First-principles data

Vac_Se^0 in Ni3InSnSe2 (R-3m) (cell size N_atoms = 28) was studied in HSEsol, where its electronic DOS in a window of about ±0.4 eV centered on the Fermi energy equals 0.357 states/eV per atom. Al_Hf^0 in HfNi4Al3 (P4/mmm) (cell size N_atoms = 32) was studied in PBEsol, where its electronic DOS in a window of about ±0.4 eV centered on the Fermi energy equals 0.504 states/eV per atom. Within optB86b-vdW, Vac_Ni^0 in Ni2SnSb (P-6m2) (cell size N_atoms = 32) is found to have an electronic DOS in a window of about ±0.4 eV centered on the Fermi energy of 0.505 states/eV per atom. Vac_Ba^0 (next to 6 As and 8 Pd) in Ba2Pd3As3 (Immm) (cell size N_atoms = 32) was studied in rev-vdW-DF2, where its electronic DOS in a window of about ±0.4 eV centered on the Fermi energy equals 0.473 states/eV per atom.